YIn2AlN4 (yttrium indium aluminum nitride) (Cmmm) by SevenNet-0 (machine-learned potential) -> frequency of the lowest Γ-point optical mode (negative values denote imaginary frequencies) -71.80 cm-1
kesterite SnZnAg2Te4 by GGA-PBEsol -> heat of formation -0.17 eV per atom
SnZnNa2SeS3 (Cm) by DFT-LDA (remark: doubtful: it includes the strain energy of another functional's geometry) -> heat of formation -0.80 eV per atom
MgBi2F12 (magnesium bismuth fluoride) (P-1) by rVV10 (remark: doubtful) -> hole eff. mass (directional harmonic avg.) 4.511 m0
intermetallic Sc3IrGa2Al3 (P-62m) by r²SCAN -> crystallographic density Dx 5.753 g/cc, average nearest-neighbor distance ⟨dNN⟩ 2.660 Å, unit-cell edge length a 6.656 Å, lattice parameter c 4.118 Å, mean distance between the iridium site and the 9 closest atoms 2.658 Å
Y2SeSCl2 (Pmm2) by optPBE-vdW -> volume per atom 28.4 Å³ per atom
SrSn2Te3 (strontium tin telluride) (P-3m1) by rev-vdW-DF2 (remark: doubtful: it includes the strain energy of another functional's geometry) -> heat of formation -0.76 eV per atom
ScCaSeS (R3m) by WC -> theoretical energy gap 0.00 eV
AgCuCdSiTe4 (I-4) by CAM-B3LYP+SOC (remark: without LO-TO splitting) -> top zone-centre optical mode 366 cm-1
Zr6Ti4ZnAg (I4/mmm) by r²SCAN -> heat of formation -0.02 eV per atom
NbTa5As2P4 (P1) by GGA-PBEsol -> volume per atom 16.0 Å³ per atom
intermetallic La2Pd2Sn (Immm) by GGA-PBEsol (remark: without LO-TO splitting) -> top zone-centre optical mode 161 cm-1
CrFe5Ir2N2 (chromium iron iridium nitride) (I4/mmm) by PET-OMat-S (machine-learned potential) -> K0 100 GPa
CdSiN2 (R-3m) by r²SCAN (remark: without LO-TO splitting) -> top zone-centre optical mode 1246 cm-1
Ti2N2Se (P-3m1) by r²SCAN -> volume per atom 12.8 Å³ per atom
Cr3Si-type PtMo3 by r²SCAN -> average DOS within approximately ±0.4 eV of the Fermi level 0.991 states/eV per atom